Calculated properties

We ran r²SCAN-D4//ωB97X-D3(BJ) on the gas-phase abstraction Ir(acac)(CO)2 + F → Ir(CH3C(O)CHC(CH2)O)(CO)2 + HF (acac: acetylacetonate) (remark: the same calculation in ωB97M-V missed its lab check on transition metals' reaction enthalpies) and found that its heat of reaction ΔH at 298 K is -184.8 kJ/mol.

We ran r²SCAN-D4//ωB97X-D3(BJ) on the gas-phase ligand-exchange reaction ScHCl2 + BH3 → ScH2Cl + BH2Cl (remark: not checked against measurements) and found that its heat of reaction ΔH at 298 K is 132.0 kJ/mol.

When the insertion channel of the gas-phase SiCl2 + CrO2Cl2 reaction leading to CrO2(SiCl3)Cl is calculated with CCSD(T)//ωB97X-D3(BJ) (remark: the same calculation in ωB97M-V missed its lab check on transition metals' reaction enthalpies; a species has a lower, rearranged form), the heat of reaction ΔH at 298 K is -193.4 kJ/mol.

We ran r²SCAN-D4//ωB97X-D3(BJ) on the gas-phase abstraction Ni(Me-amd)2 + H → Ni(CH3NC(CH2)NCH3)(Me-amd) + H2 (Me-amd: N,N'-dimethylacetamidinate) (remark: the same calculation in ωB97M-V missed its lab check on transition metals' reaction enthalpies) and found that its heat of reaction ΔH at 298 K is -56.8 kJ/mol.

We ran ωB97M-V//ωB97X-D3(BJ) on the reaction of VCl4 with Si2Cl6 to form V(SiCl3)Cl3 and SiCl4 in the gas phase (remark: not checked against measurements) and found that its heat of reaction ΔH at 298 K is -1.6 kJ/mol, its Gibbs free energy of reaction at 100 °C and 1 bar is -2.8 kJ/mol, its Gibbs free energy of reaction at 200 °C and 1 bar is -2.8 kJ/mol, its Gibbs free energy of reaction at 300 °C and 1 bar is -2.9 kJ/mol and its Gibbs free energy of reaction at 400 °C and 1 bar is -2.9 kJ/mol.

We ran PBE0-D3(BJ)//ωB97X-D3(BJ) on the gas-phase ligand exchange Sc(MeCp)3 + AlCl3 → Sc(MeCp)2Cl + Al(MeCp)Cl2 (remark: not checked against measurements) and found that its heat of reaction ΔH at 298 K is -63.8 kJ/mol.

We ran PW6B95-D3(BJ)//ωB97X-D3(BJ) on the gas-phase reaction WF6 + PH3 → W(PH2)F5 + HF (remark: the same calculation in ωB97M-V missed its lab check on transition metals' reaction enthalpies) and found that its heat of reaction ΔH at 298 K is 132.4 kJ/mol.

We ran PBE0-D3(BJ)//ωB97X-D3(BJ) on the gas-phase reaction BH(CH3)2 + H2 → BH2CH3 + CH4 and found that its heat of reaction ΔH at 298 K is -0.7 kJ/mol.

When the gas-phase abstraction by CH3 from Ni(dmap)2, giving Ni(CH3N(CH3)CH2CH(CH2)O)(dmap) and CH4 (dmap: 1-dimethylamino-2-propoxide) is calculated with PW6B95-D3(BJ)//ωB97X-D3(BJ) (remark: the same calculation in ωB97M-V missed its lab check on transition metals' reaction enthalpies), the heat of reaction ΔH at 298 K is -14.7 kJ/mol.

When the gas-phase ligand-exchange reaction RhHF5 + BH3 → RhH2F4 + BH2F is calculated with r²SCAN-D4//ωB97X-D3(BJ) (remark: not checked against measurements; a species has a lower, rearranged form; a species is a high-lying quartet, not what would really form), the heat of reaction ΔH at 298 K is -149.4 kJ/mol.

When the gas-phase protolysis Ta((CH3)3CN)(N(CH3)2)3 + CH3OH → Ta((CH3)3CN)(N(CH3)2)2(CH3O) + HN(CH3)2 is calculated with PBE0-D3(BJ)//ωB97X-D3(BJ) (remark: the same calculation in ωB97M-V missed its lab check on transition metals' reaction enthalpies), the heat of reaction ΔH at 298 K is -55.5 kJ/mol.

When the gas-phase oxidative addition Pt(CH3)2(cod) + SiH2Cl2 → Pt(SiH2Cl)(CH3)2(cod)Cl (cod: 1,5-cyclooctadiene) is calculated with ωB97M-V//ωB97X-D3(BJ) (remark: this method missed its lab check on transition metals' reaction enthalpies), the heat of reaction ΔH at 298 K is 17.7 kJ/mol, the Gibbs free energy of reaction at 100 °C and 1 bar is 85.5 kJ/mol, the Gibbs free energy of reaction at 200 °C and 1 bar is 104.3 kJ/mol, the Gibbs free energy of reaction at 300 °C and 1 bar is 123.0 kJ/mol and the Gibbs free energy of reaction at 400 °C and 1 bar is 141.7 kJ/mol.